Simulation summary

r2SCAN meta-GGA run on AlB2-type ZrB2 [P6/mmm], interstitial N finished: ΔV_rel(N_i) = 10.0 Å^3, ΔM_tot of the cell on adding one N atom = 0.00 μB
r2SCAN meta-GGA run on GdBaO2 [R-3m, rhombohedral], interstitial nitrogen atom finished: ΔV_rel(N_i) = 20.1 Å^3, ΔM_tot of the cell on adding one N atom = 0.34 μB
r2SCAN+rVV10 run on Sc5SbTe5 [C2/m, monoclinic], interstitial nitrogen atom finished: ΔV_rel(N_i) = 16.1 Å^3, ΔM_tot of the cell on adding one N atom = 0.00 μB
r2SCAN meta-GGA run on Ti2HfN4 [Cmcm, orthorhombic], interstitial nitrogen finished: ΔV_rel(N_i) = 8.8 Å^3, ΔM_tot of the cell on adding one N atom = 0.00 μB